- O vacancy near the interface between amorphous HfO₂ and monolayer WS₂, HfO₂ on top, d = 4.2 Å from interface 1 into a-HfO₂, local coordination 3 × Hf: HSE06+D3(BJ) (remark: one site in one model; shallow levels aren't counted; a lower structure may be missing) charge state stable throughout the bandgap of single-layer WS₂ 2 e